Calculated properties

According to r2SCAN+rVV10, the (001) surface of C5H4N2O5Pb (P21/c) (ending in H (out of CHON) over CON (out of CHON), C3O, CO2N, H, PbH2O, PbH2O, H, CO2N, C3O, CHON, CHON and C3O) has a computed surface bandgap E_g of 2.90 eV.